Simulation summary

## SnWS2Se2 (P-3m1)
BEEF-vdW results
formation energy: -0.29 eV/atom

## TiAl3 (P63/mmc)
PET-OMAD-S (machine-learned potential) results
formation energy: -0.35 eV/atom
observed: TiAl3 (γ, I4/mmm): formation enthalpy = -142.3 kJ/mol

## PbSnZnBeSb4 (I-4)
HSE06 results
formation energy: -0.03 eV/atom

## AlGaPtRu (F-43m)
PBEsol results
formation energy: -0.67 eV/atom